| Compound | Case | Method | Remark | P_min (q = +4, EF at VBM), lowest principal value of the elastic dipole tensor Pij (P > 0 for expansion) [eV] | Middle eigenvalue of the elastic dipole tensor, charge state +4, EF at the valence band maximum (positive for lattice expansion) [eV] | Maximum eigenvalue of the elastic dipole tensor Pij for q = +4 and EF = E_VBM (positive = expansive) [eV] |
|---|---|---|---|---|---|---|
| ferroelectric orthorhombic HfO2 | oxygen divacancy (V_O–V_O), charge-state-specific ground-state geometry | DFT (r2SCAN) | the pair may not be bound; not checked against measurements | -5.1 | -0.4 | 7.1 |